DFT results

crystal; symmetry; system; theory; result
Fe6SiC2F6; P-31m; on the lattice of Ti6SiC2F6; LDA; "electronic density of states near the Fermi level (within about 0.4 eV) 1.113 states/eV per atom; spin polarization ratio near the Fermi energy -63.13 %; largest local spin magnetic moment μ_spin 2.670 Bohr magnetons"
trigonal TaTi3Se8; P-3m1; -; LDA; electronic density of states near the Fermi level (within about 0.4 eV) 0.432 states/eV per atom
orthorhombic CuCo6Ti5; Immm; uniaxially strained by +3% along [001], zero transverse strain; r2SCAN; "electronic density of states near the Fermi level (within about 0.4 eV) 0.898 states/eV per atom; energy difference ΔE with respect to the unstrained lattice 9.241 meV per atom; uniaxial normal stress (compression negative) 7.518 GPa"
orthorhombic Ta2TiZrSi4Ge4; Pmm2; -; PBEsol; electronic density of states near the Fermi level (within about 0.4 eV) 0.511 states/eV per atom
orthorhombic RhFeSrAs2; F222; ordered variant in F222; HISS; electronic density of states near the Fermi level (within about 0.4 eV) 0.270 states/eV per atom
orthorhombic Ni2Si (dinickel silicide); Pnma; uniaxially strained by +1% along [010]; HSE06; electronic density of states near the Fermi level (within about 0.4 eV) 0.266 states/eV per atom
orthorhombic In2CrSe2S2; Imma; ferromagnetic (110) sheets with alternating magnetization; LDA; "electronic density of states near the Fermi level (within about 0.4 eV) 0.327 states/eV per atom; largest local spin magnetic moment μ_spin 3.569 Bohr magnetons"
orthorhombic Pt5V3; Cmmm; -; HSE06; electronic density of states near the Fermi level (within about 0.4 eV) 0.680 states/eV per atom
monoclinic Ag3Pd3CaSr2Ba3; C2; +2% biaxial strain parallel to (100); r2SCAN; "electronic density of states near the Fermi level (within about 0.4 eV) 0.486 states/eV per atom; energy difference ΔE with respect to the unstrained lattice 4.481 meV per atom; average in-plane stress (σ_xx + σ_yy)/2 (tensile > 0) 1.114 GPa"
monoclinic Hg5Au; P2_1/m; -; PBEsol; electronic density of states near the Fermi level (within about 0.4 eV) 0.293 states/eV per atom
tetragonal Ir2Ru4Sc3Hf3; P4/mmm; -; HSE06; electronic density of states near the Fermi level (within about 0.4 eV) 0.200 states/eV per atom
Sn2Mo2Se3Te5; Cm; at 8 GPa; vdW-DF2; electronic density of states near the Fermi level (within about 0.4 eV) 0.502 states/eV per atom